DFT results

formula & case & functional & remark & ¹⁷O quadrupole coupling constant (C_Q) [MHz] & electric field gradient asymmetry parameter \\
\hline
InGaZnO$_{4}$ (amorphous, low density, 5.24 g/cm³) & O atom (neighbours Zn at 1.90 Å (which has 3 O), Ga at 1.96 Å (5 O), In at 2.23 Å (5 O), In at 2.49 Å (5 O); 3.26 Å from the defect) at an O vacancy (charge +2; the missing O was bonded to 1 Ga and 2 Zn; nearest metals Zn at 2.1 Å, Zn at 3.1 Å, Zn at 3.3 Å, Zn at 3.4 Å and In at 3.4 Å) & r2SCAN & such values missed their lab check; a learned potential made the glass; includes a lasting rearrangement of the glass & 1.90 & 0.43 \\